DFT results

[r²SCAN+rVV10] a-SiO2 surface, F surface density 4.1 nm⁻², etch step (*O)SiF3 + CF3(g) → *OCF3 + SiF3(g) (CF3• breaking the last Si-O back bond, from the O side; once the site has reacted with 2 HF), at a site where one Si atom starts bonded to F at 1.56, F at 1.57, F at 1.57, O at 1.60 Å, 1.45 nm² cell (remark: one patch of a glass that a learned potential made; one site of one small amorphous model; the surface is metastable, as it has a lower form): ZPVE correction to the adsorption energy before reaction = 0.02 eV, zero-point vibrational energy correction to the overall reaction energy, separated reactants to separated products = 0.01 eV
[r²SCAN+rVV10] TiO2(110) (rutile, chlorinated, terminal Cl: 2.6 nm⁻², bridging Cl: 2.6 nm⁻²), etch step *TiCl2 + HF(g) → *TiCl2-F + H (on 1 O), where F is shared with Ti (HF splitting its H-F bond), at a site where one Ti atom starts bonded to O at 1.83, O at 1.84, O at 1.96, O at 2.01, Cl at 2.47, Cl at 2.50 Å, 1.15 nm² cell (remark: includes the strain of a crowded layer; sensitive to the slab's thickness): ZPVE correction to the adsorption energy before reaction = 0.06 eV